Ti2Sn2SSe7 (Cm), sheet, 2 layers
functional: r2SCAN+D3(BJ)
WF: 6.0 eV

trigonal intermetallic Rh2Pt (P-3m1), (0001) surface, 13.2 Å thick film
functional: HSE03+SOC
computed E_gap: 0.0 eV

hexagonal titanium palladium nitride Ti2PdN (P63/mmc), V_Ti^{0} center, 32-atom supercell, elemental reference states
functional: GGA-PBEsol
defect formation energy: 3.3 eV

orthorhombic cesium rhenium oxide Cs3ReO4 (Imm2)
functional: rev-vdW-DF2
computed max. energy gap near EF: 1.806 eV
computed energy separation between the highest filled and lowest empty states: 1.687 eV